Ge5Se3S3 in Cm | mBEEF (remark: doubtful: it includes the strain energy of another functional's geometry) | mixing energy relative to Ge5Se6 and Ge5S6 in the C2/m structure: 7.348 meV per atom